Task: estimate the ωB97M-V//ωB97X-D3(BJ) result for the reaction TeH(g) → Te(g) + H(g) (remark: not checked against measurements).
Answer: bond dissociation energy at 0 K 2.74 eV

Q: What does HSE06-D3(BJ) on r2SCAN+rVV10 geometries give for a 180°-twisted PtS2 bilayer with AbC AcB stacking (bottom-up stacking notation, uppercase anions) (remark: not checked against measurements)?
A: The electrostatic potential step (vacuum above minus below) is 91.8 mV.